Calculated properties

formula; space group; case; method; enthalpy of formation [eV per atom]; experiment
SrCo2Al9; I41/amd; -; r2SCAN; -0.3; -
ordered WSe0.5S1.5; P63/mmc; -; r2SCAN+D4; -0.8; -
Al2O3; Cm; -; r2SCAN; -3.3; Al2O3 (phase not stated): formation enthalpy -1677 kJ/mol (298 K)
Li12Mg3Si4; I-43d; -; r2SCAN; -0.2; -
CaTh3P3; Pm-3m; -; r2SCAN; -1.3; -
Pd5Cu2In2; Cmcm; -; r2SCAN; -0.4; -
Hf4TaN4; I4/m; -; r2SCAN; -1.6; -
WMo2O6; P-31m; -; r2SCAN+U; -2.1; -
Bi4Ru3IrO14; R-3m; -; r2SCAN; -1.2; -
Mg11NiO12; P4/mmm; -; r2SCAN+U; -2.9; -
SrMgCoH6; P4/nmm; -; r2SCAN; -0.4; -
SnMo2O6; P21/c; -; r2SCAN+U; -2.0; -
TaNb8O; Immm; -; r2SCAN; -0.4; -
CrF2; Pnma; -; r2SCAN+U; -2.6; CrF2 (P21/c): formation enthalpy -761.5 kJ/mol (298 K)
TiGeTe; P4/nmm; -; optB86b-vdW; -0.6; -
ordered CdSe0.5S0.5; I-42d; -; HSE06; -0.8; -
Hg2Be9Te9; P3m1; -; r2SCAN; -0.4; -
Cs2RbVTe3Se; Pmn21; -; r2SCAN+rVV10; -1.1; -
Be4SiAs2Se3; I-4m2; -; r2SCAN; -0.7; -
Si2(CN2)N2; Aea2; -; r2SCAN; -0.8; -
Nb3Ag; Pm-3n; -; r2SCAN+rVV10; 0.2; -
LuAl4C3N; P3m1; -; r2SCAN; -0.7; -
HoYRu2B4; Pmn21; -; r2SCAN; -0.7; -
TiMnB4; P6/mmm; -; r2SCAN; -0.7; -
In2Ti9N8; R-3m; -; PBEsol; -1.6; -
BiMnHfO5; Pbam; -; r2SCAN+U; -2.4; -
ZrMoSn; I4/mmm; -; r2SCAN; -0.3; -
TaTcSi; Ima2; -; r2SCAN; -0.7; -
KMgH3; Cmcm; -; r2SCAN; -0.3; -
Cs2HgSnSe2S2; C2/c; -; r2SCAN; -0.9; -
BiMoN3; C2/c; no spin; r2SCAN; 0.0; -
BeGaBO4; I-4; -; r2SCAN; -2.5; -